Simulation summary

r²SCAN+U gives Mn3O2(SO4) in R3 a bulk modulus of 46 GPa.
DFT (r2SCAN) gives Mn2Al9 in C2/m a bulk modulus of 87 GPa.
DFT (r2SCAN) predicts that BaVO3 in P63/mmc has a bulk modulus of 113 GPa.
DFT (r2SCAN) predicts that CrNb2N3 in P-62m has a bulk modulus of 283 GPa.